Computed values

We ran r2SCAN on Hf2Al4C5 (R-3m) and found that its nearest-neighbour Al–C distance is 1.93 Å and its nearest-neighbour Hf–C distance is 2.34 Å.
When interstitial H in rhombohedral LaOF (R-3m) is calculated with r²SCAN with HSE06 band edges, the (+1/-1) charge transition level above the VBM is 3.32 eV and the (+1/-1) charge transition level below the CBM is 2.53 eV.
We ran r2SCAN on a single vanadium impurity atom in dicobalt silicide (Co$_2$Si) (Pnma, no. 62) (remark: it replaces Co) and found that its heat of solution ΔH$_{sol}$ at the solubility limit is 0.63 eV and its ΔV on adding the solute is 3.2 Å³ per solute atom.
When a (0 1 0)-oriented surface of open-framework elemental silicon (Si24) (Cmcm, no. 63) (a half layer of Si termination above Si and Si, from the bulk band edges) is calculated with HSE06, the ionization energy is 4.80 eV. In experiments on Si (Fd-3m), the ionisation energy is 5.188 eV (single crystal).
We ran r²SCAN with HSE06 band edges on Mn substituting for Sn (Mn$_{\mathrm{Sn}}$) in TiSn$_7$O$_{16}$ (Immm, no. 71) (site 2c at 0.5 0.5 0) and found that its zero-phonon energy for hole capture at a centre of charge -1 is 3.05 eV, its relaxation energy E$_{rel}$ (hole capture, initial charge -1) is 0.86 eV, its average phonon energy for hole capture in charge state -1 is 77 meV, its Huang–Rhys factor (lower bound) for hole capture in the -1 charge state is 11.1, its classical activation energy for non-radiative capture of a hole by the defect with charge -1 is 1.40 eV and its emission maximum assuming radiative hole capture by a center of charge -1 is 2.19 eV.
We ran r2SCAN on the (100) surface of YAgSe2 (P-421m) (ending in Se over YAg) and found that its calculated E$_{gap}$ at the surface is 1.36 eV.
We ran r²SCAN+rVV10 with HSE06 band edges on an In vacancy (V$_{\mathrm{In}}$) in ScInS$_3$ (Cmc2$_1$, no. 36) and found that its (-1/-3) charge transition level above the VBM is 1.45 eV and its (-1/-3) charge transition level below the CBM is 1.23 eV.
When Sr$_2$Sn(Se$_4$)(OH)$_6$·6H$_2$O(0 1 0) (P-1, no. 2) (H termination above a half layer of O and H) is calculated with r²SCAN+rVV10, the mean of the two principal surface stresses (tension positive) is 0.2 N/m.